1. ordered Cd₀.₂₅Zn₀.₇₅S (P-43m): DFT-r2SCAN α_V/3 at 300 K 6.9 ×10⁻⁶ K⁻¹, average linear thermal expansion coefficient between 300 and 1000 K 7.7 ×10⁻⁶ K⁻¹, direction-averaged linear thermal expansivity at 300 K from a full quasi-harmonic calculation 7.1 ×10⁻⁶ K⁻¹, mean Gruneisen coefficient γ(300 K) 0.83, thermal pressure coefficient at 300 K 1.5 MPa/K, zero-point volume expansion 0.50 % of volume
2. wurtzite GaP (P6₃mc), Ga 2p level, reference: gallium, in space group 64: DFT-r2SCAN BE relative to the VBM 1116.61 eV, core-level ΔE_b 0.21 eV, initial-state component of the XPS chemical shift -0.48 eV, final-state relaxation component of ΔBE 0.70 eV
3. Ba₃Ta₂O₇ (I4/mmm): DFT-r2SCAN one-dimensional rms displacement of Ba atoms at 298 K 0.079 angstrom, one-dimensional rms displacement of Ta atoms at 298 K 0.054 angstrom, one-dimensional rms displacement of O atoms at 298 K 0.080 angstrom
4. Y₂ZnS₄ (Pnma): DFT-r2SCAN specific isochoric heat capacity c_v at T = 298 K 0.432 J/g·K
5. AgBiMo₂O₈ (I-4): DFT-r2SCAN maximum Pockels coefficient r_max 9.36 pm/V, largest EO figure of merit n³r 120 pm/V, largest n³r divided by the dielectric constant along the field 2.00 pm/V
6. Sr₂MnMoO₆ (I4/m): r2SCAN+U computed E_g^dir 1.06 eV
7. La4Al2O9 (P21/c), at 600 K: DFT-r2SCAN cubic anharmonic force as a percentage of the harmonic force at classical thermal displacements 21, percentage contribution of four-phonon processes to the scattering of heat-carrying phonons 16, percentage of κ_lat carried by phonon coherences 49
8. Hf₂FePtBi₂ (I-42d), at 600 K: DFT-r2SCAN κ_lat (a axis) 3.5 W m⁻¹ K⁻¹, lattice thermal conductivity along the b axis 3.5 W m⁻¹ K⁻¹, κ_lat (c axis) 3.2 W m⁻¹ K⁻¹
9. Pd15P2 (R-3): DFT-r2SCAN ρ_a(300 K) 19 uOhm cm, electrical resistivity along the c axis at 300 K 20 uOhm cm
10. Na₄PbGe₂S₆ (C2), at 300 K: DFT-r2SCAN lattice thermal conductivity 0.92 W m⁻¹ K⁻¹, isotopically pure lattice thermal conductivity 0.93 W m⁻¹ K⁻¹, lattice thermal conductivity including grain-boundary scattering (100 nm grains) 0.78 W m⁻¹ K⁻¹, thermal diffusivity of the lattice 0.55 mm²/s, C_V 1.68 MJ/(m³ K), anharmonic phonon line width in % of frequency (heat-capacity-weighted average) 4.5
11. CuIn₅Se₄S₄ (P-42m): r2SCAN+rVV10 and r2SCAN strongest IR peak position 332 cm-1, intensity of the strongest IR band 997 km/mol, IR intensity summed over all modes 3139 km/mol, ω_LO,max 349 cm-1
12. Dy2Co(SO4)2(TeO3)2 (P-1): r2SCAN+U one-dimensional rms displacement of Dy atoms at 0 K 0.032 angstrom, one-dimensional rms displacement of Co atoms at 0 K 0.041 angstrom, one-dimensional rms displacement of Te atoms at 0 K 0.034 angstrom, one-dimensional rms displacement of S atoms at 0 K 0.042 angstrom, one-dimensional rms displacement of O atoms at 0 K 0.061 angstrom
13. InB₅O₈(OH)₂ (C2), at 600 K: DFT-r2SCAN κ_lat (a axis) 7.2 W m⁻¹ K⁻¹, lattice thermal conductivity along the b axis 7.3 W m⁻¹ K⁻¹, κ_lat (c axis) 6.5 W m⁻¹ K⁻¹
14. NiTe₆O₁₃ (R-3): DFT-HSE06 optical permittivity ε_opt 4.71, refraction index 2.17, optical anisotropy Δn 0.116, sub-gap reflectivity R 0.136, high-frequency polarizability α_∞ 37.6 Å³ per formula unit
15. BaCdP2O7 (P-1): DFT-HSE06 optical permittivity ε_opt 2.82, refraction index 1.68, optical anisotropy Δn 0.020, sub-gap reflectivity R 0.064, high-frequency polarizability α_∞ 13.5 Å³ per formula unit
16. As₂O₅ (P4₁2₁2), at 300 K: DFT-r2SCAN cubic anharmonic force as a percentage of the harmonic force at classical thermal displacements 13, percentage contribution of four-phonon processes to the scattering of heat-carrying phonons 12, percentage of κ_lat carried by phonon coherences 8
17. Cu3P11 (Cm): DFT-r2SCAN total (electronic + ionic) dielectric constant 12.8
18. Ca₂FeGaO₅ (Pnma), at 600 K: r2SCAN+U κ_lat (a axis) 2.0 W m⁻¹ K⁻¹, lattice thermal conductivity along the b axis 2.3 W m⁻¹ K⁻¹, κ_lat (c axis) 2.2 W m⁻¹ K⁻¹
19. CuInSn (F-43m): PBEsol + SOC λ 0.39, percentage of the electron-phonon coupling constant λ from the three lowest branches 44 %, critical temperature for superconductivity 0.16 K, anisotropic superconducting transition temperature 0.18 K, McMillan T_c 0.19 K, critical temperature T_c estimated with the Allen–Dynes equation 0.19 K
20. Na4Ga3Ge3O12(BH4) (P-43n): DFT-r2SCAN one-dimensional rms displacement of Na atoms at 0 K 0.068 angstrom, one-dimensional rms displacement of Ga atoms at 0 K 0.040 angstrom, one-dimensional rms displacement of Ge atoms at 0 K 0.038 angstrom, one-dimensional rms displacement of H atoms at 0 K 0.169 angstrom, one-dimensional rms displacement of B atoms at 0 K 0.083 angstrom, one-dimensional rms displacement of O atoms at 0 K 0.062 angstrom
21. β-InSe (P6₃/mmc): r2SCAN+rVV10 maximum phonon frequency 229 cm-1, phonon band center 131 cm-1, Debye temperature from the mean phonon frequency 252 K, maximum phonon gap 38 cm-1, zero-point vibrational energy (ZPVE) 24.4 meV per atom, specific isochoric heat capacity c_v at T = 298 K 0.247 J/g·K; vs experimental value: InSe (hexagonal): Debye temperature = 190 K
22. ZnMnO(AsO₄) (Pnma): r2SCAN+U and HSE06 ω_LO,max 946 cm-1
23. MnSnS₄ (P2/m): r2SCAN+rVV10 and HSE06 total (electronic + ionic) dielectric constant 16.3
24. PbCuAsO₄ (P-1): DFT-r2SCAN centroid of the Pb-projected phonon DOS 77 cm-1, centroid of the Cu-projected phonon DOS 162 cm-1, centroid of the As-projected phonon DOS 318 cm-1, centroid of the O-projected phonon DOS 447 cm-1
25. Sn3GeO8 (Immm): DFT-r2SCAN Froehlich coupling parameter of the electron polaron 1.05, electron-polaron binding energy E_b 78 meV, effective mass of the electron polaron 0.27 m_0, hole Fröhlich parameter α_h 2.70, stabilisation energy of the hole polaron 206 meV, h⁺ polaron eff. mass 2.6 m_0
26. DyMoB₄ (Pbam), at 600 K: DFT-r2SCAN lattice thermal conductivity 13 W m⁻¹ K⁻¹, isotopically pure lattice thermal conductivity 14 W m⁻¹ K⁻¹, lattice thermal conductivity including grain-boundary scattering (100 nm grains) 6.6 W m⁻¹ K⁻¹, thermal diffusivity of the lattice 3.7 mm²/s, C_V 3.47 MJ/(m³ K), anharmonic phonon line width in % of frequency (heat-capacity-weighted average) 1.0
27. V2Sb(PO4)3 (C2/c): DFT-HSE06 optical permittivity ε_opt 3.47, refraction index 1.86, optical anisotropy Δn 0.114, sub-gap reflectivity R 0.091, high-frequency polarizability α_∞ 25.0 Å³ per formula unit
28. aluminogermanate sodalite Li₄Al₃Ge₃O₁₂I, at 300 K: DFT-r2SCAN lattice thermal conductivity 6.4 W m⁻¹ K⁻¹, isotopically pure lattice thermal conductivity 6.5 W m⁻¹ K⁻¹, lattice thermal conductivity including grain-boundary scattering (100 nm grains) 3.4 W m⁻¹ K⁻¹, thermal diffusivity of the lattice 3.2 mm²/s, C_V 2.02 MJ/(m³ K), anharmonic phonon line width in % of frequency (heat-capacity-weighted average) 1.4
29. SnHPO₄ (P2₁/c): r2SCAN and r2SCAN+rVV10 optical permittivity ε_opt 3.38, ionic dielectric constant ε_ion 18.6, refraction index 1.84, optical anisotropy Δn 0.069, sub-gap reflectivity R 0.087, high-frequency polarizability α_∞ 9.26 Å³ per formula unit
30. ZnMn₃Cr₈S₁₆ (R3m), at 600 K: DFT-r2SCAN median mean free path of heat-carrying phonons 66 nm, median group velocity of heat-carrying phonons 3.1 km/s, median relaxation time of heat-carrying phonons 16 ps
31. BaCdGe (P63/mmc): r2SCAN + SOC (remark: The undoped crystal's own electrons and holes change the coefficient by 10 μV/K or more up to 10²⁰ per cm³ at 300 K, up to 10²⁰ at 600 K and up to 10²⁰ at 900 K, and the second set's often at heavier doping and lower temperature too. Those values, of which some even have their sign reversed, hang on the overlap, and on giving electrons and holes the same relaxation time. r2SCAN can close a real gap. HSE06 gives these bands no gap) σ/τ at zero doping and T = 300 K 20 ×10¹⁸ per Ω m s, σ/τ at zero doping and T = 600 K 23 ×10¹⁸ per Ω m s, σ/τ at zero doping and T = 900 K 28 ×10¹⁸ per Ω m s
32. Cu2BeSnS4 (I-42m): DFT-r2SCAN strongest IR peak position 462 cm-1, intensity of the strongest IR band 1256 km/mol, IR intensity summed over all modes 2521 km/mol, ω_LO,max 557 cm-1